DFT results

According to DFT (r2SCAN), bismuth replacing gallium in wurtzite GaN (P6_3mc) (charge state +2) has a minimum principal value of the onsite force-constant tensor Φii of the bismuth atom of 26.1 eV/Å², a middle eigenvalue of the on-site force-constant matrix of Bi of 28.3 eV/Å² and an on-site force constant of Bi along the stiffest direction of 28.3 eV/Å².